Computed values

We ran RPBE on the Ti3CSb(010) surface [Cmcm] and found that its RPBE molecular adsorption energy of H2 is -0.15 eV.
When the Fe3MnSi4(10-11) surface [R3] is calculated with RPBE, the RPBE molecular adsorption energy of H2 is -0.20 eV.